ferroelectric orthorhombic HfO₂, complex formed by a substitutional Mg impurity at the Hf site and H at an interstitial site, charge 0, spin 1/2, about C1 symmetry, nucleus: O with 3 Hf at 2.05 to 2.15 Å, 2.76 Å from the atom with the most spin by HSE06 (remark: this charge is never the stable one; the electron may be partly the host's own) -> principal component of A(¹⁷O) with the smallest absolute value -1.12 MHz, ¹⁷O A-tensor eigenvalue of intermediate magnitude -1.23 MHz, ¹⁷O HFC principal value Aii (greatest in magnitude) -14.5 MHz, core spin-polarisation contribution to A_iso(¹⁷O) 3.47 MHz
α-Al₂O₃ in R3̄c, complex formed by a substitutional Ga impurity at the Al site and a substitutional Zr impurity at the Al site, charge 0, spin 1/2, about C1 symmetry, nucleus: O with 3 Al at 1.82 to 1.94 Å and 1 Zr at 2.09 Å, 2.09 Å from the atom with the most spin by HSE06 (remark: this charge is never the stable one) -> principal component of A(¹⁷O) with the smallest absolute value 5.28 MHz, ¹⁷O A-tensor eigenvalue of intermediate magnitude 5.62 MHz, ¹⁷O HFC principal value Aii (greatest in magnitude) -10.1 MHz, core spin-polarisation contribution to A_iso(¹⁷O) 2.62 MHz
monoclinic ZrO₂ in P2₁/c, complex formed by a substitutional Cl impurity at the O site and a substitutional Ge impurity at the Zr site, charge 0, spin 1/2, on the O site with 3 Zr at a mean 2.09 Å, about C1 symmetry, nucleus: O with 3 Zr at 2.11 to 2.19 Å, 2.49 Å from the atom with the most spin by HSE06 (remark: this charge is never the stable one) -> principal component of A(¹⁷O) with the smallest absolute value -26.3 MHz, ¹⁷O A-tensor eigenvalue of intermediate magnitude -26.4 MHz, ¹⁷O HFC principal value Aii (greatest in magnitude) -44.0 MHz, core spin-polarisation contribution to A_iso(¹⁷O) 4.24 MHz
ordered Hf₀.₅Zr₀.₅O₂ in Pc, substitutional Co impurity at the Hf site, polar orthorhombic phase, Hf and Zr in alternate (001) planes, charge -1, spin 2, about C1 symmetry, nucleus: O with 1 Co at 1.86 Å, 1 Hf at 2.19 Å and 1 Zr at 2.23 Å, 1.86 Å from the atom with the most spin by HSE06 -> principal component of A(¹⁷O) with the smallest absolute value -11.8 MHz, ¹⁷O A-tensor eigenvalue of intermediate magnitude -18.4 MHz, ¹⁷O HFC principal value Aii (greatest in magnitude) -23.5 MHz, core spin-polarisation contribution to A_iso(¹⁷O) 9.36 MHz
periclase (MgO), substitutional S impurity at the O site, charge +1, spin 1/2, about D2h symmetry, nucleus: O with 6 Mg at 2.10 to 2.14 Å, 3.0 Å from the atom with the most spin, mean of 8 alike by HSE06 -> principal component of A(¹⁷O) with the smallest absolute value 1.78 MHz, ¹⁷O A-tensor eigenvalue of intermediate magnitude 1.81 MHz, ¹⁷O HFC principal value Aii (greatest in magnitude) -8.41 MHz, core spin-polarisation contribution to A_iso(¹⁷O) 2.69 MHz